Computed values

compound, space group, system, theory, result
hexagonal GaTe, P63/mmc, "Rh substituting for Te, 1 in 16", r2SCAN+D3(BJ), unit-cell parameter a 4.053 angstrom; unit-cell parameter c 16.30 angstrom; average nearest-neighbor distance at the 3-coordinate dopant site 2.381 angstrom; relative change in volume per atom -4.880 %
TaBiO4, P-1, "bismuth-site nickel (site 2 of 2), 25% Ni", rev-vdW-DF2+U, total spin moment ms of the cell 1 Bohr magnetons; maximum atom-resolved spin moment 1.084 Bohr magnetons